Calculated properties

## an extra Ag atom in amorphous Zn2SiO4, Fermi level at mid-gap
r²SCAN results
remark: not checked against measurements; a learned potential made the glass
minimum-energy charge state q: 1 e

## GaP (F-43m) with Si on 3.12% of the P sites (7.7×10²⁰ cm⁻³), periodic array of neutral dopants, at the undoped r2SCAN lattice
r²SCAN results
remark: the same calculation in HSE06 missed its lab check
rigid-band optical mass change on switching on spin-orbit coupling (undoped host at the same hole concentration): 5 %

## 12.5 cat.% La-doped monoclinic (P21/c) HfO2 with charge-compensating vacancies on 3.12% of the oxygen sites and the dopants filling consecutive cation planes perpendicular to the c axis of the polar phase, Hf28La4O62 supercell, zero stress
r2SCAN+rVV10 results
monoclinic angle β: 98.0 degrees
cell volume normalised by the number of cation sites: 35.48 Å^3

## oxygen adatom on rhodium (100)
RPBE results
remark: the same calculation in r2SCAN+rVV10 missed its lab check on barriers
lowest-barrier direction's hop activation energy: 0.077 eV

## gallium phosphide, Pt at the Ga position, net spin moment: 2 μB for charge +1, 3 μB for charge 0
HISS results
remark: the spin is unsure; this method missed its lab check
E(+/0) - E_VBM: 0.32 eV
E_CBM - E(+/0): 2.23 eV

## hexagonal tantalum nitride (P-6m2, hexagonal), freestanding 1.3 nm thick membrane with (0001) surface orientation, made, conduction along [1-100] at 300 K, ordered array of 6.7 oxygen adatoms per nm² on the upper face of 9 atomic layers ending in tantalum on both sides
PBEsol + non-self-consistent spin-orbit coupling on rescaled r2SCAN geometries results
remark: not checked against measurements; a slightly lower magnetic state may exist
ballistic conductance per unit width at E − E_F = -0.2 eV: 8.26 G₀/nm
ballistic conductance per unit width at E − E_F = -0.1 eV: 7.61 G₀/nm
ballistic conductance per unit width at E − E_F = +0.1 eV: 6.16 G₀/nm
ballistic conductance per unit width at E − E_F = +0.2 eV: 5.09 G₀/nm

## Ta4N5 (I4/m), H migration by the interstitial mechanism, at the highest saddle for diffusion along [001], H next to 1 N
r²SCAN results
shortest H-N interatomic distance: 1.12 Å
distance between the H atom and the closest N site of the perfect lattice: 0.92 Å
H jump distance: 2.43 Å

## amorphous HfSiO4, reaction Si-O + HBr → Si-Br + H-O of one molecule with one Si-O bond, at one 1.6 Å bond picked for a low transition state and for a low product, with the attacked Si bonded to 4 O, and the leaving O to 2 Si at an angle of 130° to the bond
r2SCAN+rVV10 results
remark: a learned potential made the glass; the attacked bond doesn't fully break
ZPVE contribution to the reaction energy ΔE_r (w.r.t. the gas-phase reactant and guest-free glass): 0.16 eV

## O-vacancy defect close to the Al2O3 (amorphous)/SnO(001) heterointerface, 2.8 Å into the SnO from interface 2, at a site bonded to 4 Sn, Fermi level at the VBM of SnO, against O2 molecules
r2SCAN+rVV10 results
remark: one site in one model; not checked against measurements
defect formation energy E_f for q = +1: 4.57 eV
defect formation energy E_f for q = 0: 4.38 eV

## Si0.5Ge0.5(100)-2×1 capped with one H per dimer atom, etch step H2O2(g) → H2O (near the surface, with no covalent bond to it) + O (on its neighbour Si and a further Si), with the surface's Si-Si parted (the first reaction of H2O2 near the Ge-Si back bond of (*Si)2(*SiH)GeH), near the site: one Si atom starts bonded to Si at 2.35, Ge at 2.38, Ge at 2.40, Ge at 2.41 Å, 1.22 nm² cell
rev-vdW-DF2//r2SCAN+rVV10 results
remark: not checked against measurements; one random arrangement of the alloy
pre-reaction adsorption energy, negative for a bound state: -0.27 eV
energy of the product relative to the separated reactants: -4.76 eV

## β-Ga2O3 (010) surface without adsorbates, F atom (bonded to Mo, and to Ga of the surface; one of 3 alike) of intact adsorbed MoF6, adsorbed at a surface density of 0.73 × 10¹⁴ per cm²
HSE06 ΔSCF on r2SCAN+rVV10 geometries results
remark: its lab check passed, but had no case like this; the surface is metastable, as it has a lower form; partly dissociated, with a bond stretched by over 18%; at best metastable, as a reacted form is lower; a bond of the surface opens
F 1s core ionization energy (relative to the vacuum level of the surface with no adsorbate, calibrated using one experimental peak): 691.00 eV

## monoclinic HfO2 (P21/c), S on O's site next to Si on Hf's site, charge +1, spin 1/2, on the O site with 4 Hf at a mean 2.20 Å, about C1 symmetry, nucleus: O with 1 Si at 1.76 Å and 2 Hf at 2.12 to 2.19 Å, 2.62 Å from the atom with the most spin
PBEsol on HSE06 geometries results
remark: this charge is never the stable one
isotropic hyperfine interaction with the oxygen-17 nucleus: -4.21 MHz
¹⁷O anisotropic hfi parameter (A∥ − a)/2: -3.29 MHz
¹⁷O quadrupole coupling constant: -3.37 MHz
Voronoi spin population of the atom: 0.021 electrons

## the reaction Ru(cymene)(chd)* + O* → Ru(cyclo[CH2CHCHCHCHCH])(cymene)* + OH* on Ru(10-15) precovered with 5.9 O per nm², 1.69 nm² cell, chd: 1,3-cyclohexadiene, cymene: p-cymene
rev-vdW-DF2 results
remark: this method missed its lab check on clean surfaces' barriers; the layer rearranges into a higher form than its reference, and a lower one may exist; an adsorbate's ring lies on the surface, and has nearly left its metal; an adsorbed state may be short-lived; it may split as it lands; the barrier may be far too high, as the path may not begin at the reactant's lowest pose; the search may have missed a lower arrangement of the layer
transition-state energy relative to the separately adsorbed reactants: 1.53 eV

## the reaction ScCp2Cl* → ScCpCl* + (Cp)* on Al/Sc-terminated Al3Sc(111) precovered with 10.3 Sc per nm², 2.03 nm² cell
rev-vdW-DF2 results
remark: this method missed its lab check on clean surfaces' barriers; the program warned about an electronic state; DFT didn't follow the whole path; it binds differently on the clean surface; the clean surface's value is doubtful
E_TS(covered) − E_TS(clean), both relative to the gas phase: -1.74 eV

## α-cristobalite SiO2 (101) with silanol number α_OH = 4.9 nm⁻² (single silanols), C atom (in C7H17HfN2O2; bonded to 3 H and N; one of 2 alike) of the adsorbed product of the step O-Hf(NEtMe)3* + HCOOH → O-Hf(NEtMe)2(O2CH)* + HNEtMe (earlier: Hf(NEtMe)4 binds at O-H and loses NEtMe as HNEtMe), adsorbed at a surface density of 0.61 × 10¹⁴ per cm²
r2SCAN ΔSCF on r2SCAN+rVV10 geometries results
remark: its lab check passed, but had no case like this; the product may have lower forms
C 1s core ionization energy (relative to the vacuum level of the surface with no adsorbate, calibrated using one experimental peak): 290.80 eV

## a single Zn adatom on bare InAs(110)
r2SCAN+rVV10 results
shortest adatom–As bond length at the saddle point of the hop with the lowest activation energy: 2.68 Å
perpendicular height at the transition state for the most favourable hop, referenced to the clean surface's highest atom: 0.56 Å
net atomic charge from Bader analysis at the saddle of the easiest hop: 0.07 e
absolute value of the Hirshfeld-projected spin moment on the adatom, easiest-hop TS: 0.00 μB

## ZnInGaO4 (R3m), Fe on In's site, ordered model, charge +1, 4 unpaired electrons, no free-carrier scattering, averaged over directions
r2SCAN + T-matrix and Boltzmann transport results
remark: this method missed its lab check on dopants that give free carriers; the defect's scattering is probably a little low; leaves out scattering by the defect's spin or reorientation; the change in the bonds probably reaches beyond the atoms calculated; the real, disordered material conducts heat much less well
concentration of defects at which the phonon thermal conductivity at 300 K falls by 10%: 4.9e+19 cm⁻³
concentration of defects at which the phonon thermal conductivity at 300 K falls by 50%: 8.9e+20 cm⁻³

## Ir(CH2CHCH2)3* → Ir(CH2CHCH2)2(CH2CHCH)* + H* on Ir(211) precovered with 7.7 CO/nm², surface cell area 1.82 nm²
RPBE//rev-vdW-DF2 results
E_TS(covered) − E_TS(clean), both relative to the gas phase: 5.17 eV

## Y2O3(111) (bixbyite, fluorinated, bridging F at 3.1 nm⁻²), C atom (in C3H9Si; bonded to 3 H and Si; C-Si 1.87 Å; one of 2 alike) of reacted SiMe3Cl (split into C3H9Si (on O) and Cl (on Y)), adsorbed at a surface density of 0.52 × 10¹⁴ per cm²
r2SCAN ΔSCF on r2SCAN+rVV10 geometries results
remark: its lab check passed, but had no case like this; other products may be lower
C 1s core ionization energy (relative to the vacuum level of the surface with no adsorbate, calibrated using one experimental peak): 289.40 eV

## tetragonal-phase (P4mm) BaTiO3 (001) capacitor with a SrO-ended SrRuO3(001) lower electrode and a Pt(001) upper electrode, shorted, thickness 17 cation planes, TiO2 ending, SrRuO3 (cubic perovskite) and Pt (fcc) strained to fit the film, abrupt monodomain, downward polarization reached by spontaneous reversal of an initially upward one
LDA on r2SCAN+rVV10 geometries results
remark: not checked against measurements; sensitive to spin; a band edge is near the Fermi level in r2SCAN+rVV10, so carriers may spill into the film
out-of-plane internal field E_int in the film (positive if parallel to the polarization): -0.8 MV/cm

## N_O near the a-HfO2/a-In3GaZn2O8 interface, interface 1, depth 0.5 Å into a-In3GaZn2O8, CN(Ga) = 1, CN(Hf) = 1, CN(Zn) = 1
HSE06 results
remark: one site in one model; a metastable level; the glass itself may hold the carrier; includes a wider rearrangement of the stack; not converged with the cell's size; its depth differs with its charge; this method missed its lab check
+5/+4 trap level above the valence band edge of amorphous In3GaZn2O8: 2.02 eV
CTL (+5/+4) depth below the a-In3GaZn2O8 CBM: 0.24 eV
+5/+4 trap level above the valence band edge of amorphous HfO2: 2.42 eV
CTL (+5/+4) depth below the a-HfO2 CBM: 3.13 eV
+4/+3 trap level above the valence band edge of amorphous In3GaZn2O8: 1.47 eV
CTL (+4/+3) depth below the a-In3GaZn2O8 CBM: 0.79 eV

## O vacancy with added S near the amorphous Al2O3/amorphous InGa3Zn2O8 interface, 0.7 Å into the a-Al2O3 from interface 1
HISS results
remark: one site in one model; the passivant doesn't stay bonded at the defect; the defect moves or rebonds away from this site; includes a wider rearrangement of the stack; an unsure charge correction; its depth differs with its charge; the same calculation in HSE06 missed its lab check
+6/+2 trap level above the valence band edge of amorphous InGa3Zn2O8: 2.21 eV

## clean Al(111) surface, band of the symmetric Si-C stretch of CH3 bonded to Si (one mode per cell) at the reacting site after the step SiMe3(NMe2) → SiMe3* + NMe2*, cell area 1.1 nm²
r2SCAN+rVV10 results
remark: such values missed their lab check in r2SCAN+rVV10; the product may have lower forms
harmonic frequency ω: 612 cm⁻¹
harmonic band position after H → D exchange: 551 cm⁻¹

## gallium nitride, Fe at the Ga position next to a Ga-site vacancy, charge-state-specific ground-state geometry
r²SCAN results
remark: the spin is unsure; not checked against measurements
lowest principal value of the elastic dipole tensor for q = +1, E_F = E_VBM (positive = expansive): 1.5 eV
elastic dipole P_mid (intermediate eigenvalue, positive for outward expansion of the crystal), charge +1, E_F = VBM: 7.0 eV
largest principal elastic dipole component, q = +1, Fermi level referenced to and set at the VBM (positive sign for lattice dilation): 7.1 eV